## (110) FeRhPdZn surface (F-43m, #216), 4.2 Å thick layer
r2SCAN+rVV10 results
specific surface energy: 2.0 J/m²

## (010) La2Cu2O5 surface (Pbam, #55), 15.6 Å thick layer
HSE06 results
remark: doubtful: it includes the strain energy of another functional's geometry
specific surface energy: 0.5 J/m²